| Compound | Symmetry | System | Theory | Remark | Result | lab value |
|---|---|---|---|---|---|---|
| scacchite (manganese dichloride) | - | - | LDA | not the ground state | volume 21 Å³/atom | - |
| Sb2STe2 | - | 2D slab | r2SCAN | - | ionization potential 5.4 eV | - |
| rock-salt iron mononitride | - | lattice fixed to that of VN | r2SCAN | - | magnetic moment 1.8 μB/atom | - |
| elemental mercury (Hg) | P6/mmm, no. 191 | uniaxial [0001] strain of -0.8% | WC | - | calculated band gap 0.0 eV | unstrained Hg (solid): band gap = 0 eV (a metal, no gap) |